Calculated properties

| crystal | symmetry | case | theory | remark | electron band mass [m_e] |
|---|---|---|---|---|---|
| orthorhombic C3H5N3O8 | #36 | biaxial ε∥ = -1%, (001) plane | r2SCAN+D3(BJ) | doubtful | 6.49 |
| trigonal ordered Hg0.25Zn0.75S | #156 | biaxial ε∥ = -2%, (0001) plane | r²SCAN | - | 0.17 |
| C14H4S12 | P21 | - | r2SCAN+D4 | doubtful | 3.27 |
| trigonal Br1 Cl1 H2 O2 Pb1 Sr1 | #156 | under uniaxial strain of +1.6% in the [11-20] direction | HSE | - | 0.51 |
| CaSiN2 | I-42d | - | GGA-PBEsol | - | 1.31 |
| monoclinic Ca3 O6 W1 | #14 | biaxial ε∥ = +0.5%, (100) plane | r²SCAN | - | 1.17 |
| ε-MoO3 | - | [100], [010] shear strain component = +4.5% | DFT-LDA | doubtful | 1.06 |
| triclinic C16H12O2Se9 | #2 | - | r2SCAN+D3(BJ) | doubtful | 7.01 |